Simulation summary

With rVV10, we obtain for a two-dimensional crystal of SnGeSe2 in Pmc21 (N = 2 layers) (remark: doubtful) a CBM depth below vacuum of 4.16 eV.
Calculations on a (001) slab of tellurium dioxide (~9 Å thick, outermost Te replaced by Se) with HSE06@PBE yield a CBM depth below vacuum of 3.39 eV.
Calculations on the (0001) facet of ilmenite-type lithium tantalate in R-3 (thickness t = 19.3 Å) with LDA yield a CBM depth below vacuum of 2.70 eV.
With PBE, we obtain for the (11-20) surface of InBP2 in R3m (5.5 Å film) a CBM depth below vacuum of 4.12 eV.
Calculations on the (11-20) facet of Si2CGe in P3m1 (thickness t = 8.7 Å) with r2SCAN yield a CBM depth below vacuum of 4.42 eV.
With HSE06@PBE, we obtain for the (001) facet of BaAg2SnS4 in I222 (thickness t = 4.2 Å) a CBM depth below vacuum of 3.50 eV.
With PBEsol, we obtain for the (110) facet of beta-cristobalite silica in I-42d (thickness t = 5.3 Å) a CBM depth below vacuum of 3.31 eV. Measurements on SiO2 (phase not stated) find an electron affinity of 0.9 eV.
Calculations on the (001) surface of CdSb in Pbca (8.5 Å film) with PBEsol yield a CBM depth below vacuum of 3.84 eV.
Calculations on the (11-20) surface of wurtzite SiGe in P63mc (7.9 Å film, hydrogen-capped) with r2SCAN yield a CBM depth below vacuum of 2.99 eV.
With r2SCAN+rVV10, we obtain for the (010) facet of lithium indium diselenide in Pna21 (thickness t = 12.8 Å) a CBM depth below vacuum of 4.18 eV.
With HSE06@PBE, we obtain for the (010) facet of Ga3Al2P5 in Cm (thickness t = 3.8 Å) a CBM depth below vacuum of 3.45 eV.
With LDA, we obtain for the (010) surface of AlNbO4 in Cmmm (9.7 Å film) a CBM depth below vacuum of 5.93 eV.